| formula | space group | case | method | remark | net spin moment [μ_B/atom] | measured |
|---|---|---|---|---|---|---|
| alpha-Co | - | (0001) slab, d_slab = 6.0 Å | PBEsol | - | 1.72 | - |
| 2H-BaMnO3 | P63/mmc | - | PBEsol | not the ground state | 0.60 | - |
| κ-AlCFe3 | - | - | PBEsol | doubtful | 0.31 | - |
| FeAl | Pm-3m | (110) surface, 6.1 Å film | PBE | - | 0.84 | - |
| trigonal Fe8MoTi2W | P3m1, no. 156 | - | PBEsol | doubtful | 0.15 | - |
| AuTi | - | (110) film, ≈7 Å thick, Au → Pd substitution at the outermost Au sites | LDA | - | 0.20 | - |
| tetragonal CaNi2O4 | I41/a, no. 88 | - | mBJ | - | 0.29 | - |
| tetragonal CeCu2GeSi | I4mm, no. 107 | (1 0 0) slab, d_slab = 4.1 Å | r2SCAN | doubtful: the cell isn't fully relaxed | 0.21 | - |
| FePtNi | P3m1 | (11-20) surface, 4.0 Å film | LDA | - | 1.36 | - |
| NiGa2Se4 | I-42m | (101) surface, 14.8 Å film | PBE | - | 0.28 | - |
| orthorhombic HfO4V | Pmc21, no. 26 | - | PBE | - | 0.17 | - |
| hexagonal GeHfMn | P-62m, no. 189 | (10-10) slab, d_slab = 22.6 Å | PBEsol | doubtful | 0.67 | - |
| CoNi3 | P63/mmc | - | LDA | - | 0.90 | Co0.25Ni0.75 (alloy, Fm-3m): saturation moment per atom 0.89 μB |
| L10 NiPd | P4/mmm, no. 123 | (1 1 0) slab, d_slab = 9.4 Å | PBEsol | - | 0.57 | - |
| rutile CrO2 | - | (0 0 1) slab, d_slab = 5.8 Å | PBE | - | 0.67 | - |
| L10 NiFe | P4/mmm | (101) surface, 8.2 Å film | PBEsol | - | 1.70 | - |
| orthorhombic Co2Fe2Mn | Imm2, no. 44 | - | r2SCAN | - | 2.35 | - |
| O4Sr2V | - | (001) film, ≈13 Å thick, Sr → Ca substitution at the outermost Sr sites | r2SCAN | - | 0.14 | - |
| hexagonal DyGa2 | P6/mmm, no. 191 | - | PBE | - | 1.59 | - |
| rhombohedral GdRbSe2 | R-3m, no. 166 | (11-20) slab, d_slab = 8.4 Å | PBEsol | - | 1.75 | - |
| MnPdGe | P-62m | (10-10) surface, 4.0 Å film | PBE | - | 1.33 | - |
| B27 BFe | - | - | PBE | - | 0.61 | saturation moment per atom 0.56 μB (BFe type, bulk magnetic measurements) |
| alpha′-CoFe | - | - | vdW-DF | - | 2.27 | saturation moment per atom 2.5 μB (0 K) |
| hcp Ni | P63/mmc | (0001) surface, 12.3 Å film | PBE | doubtful | 0.62 | - |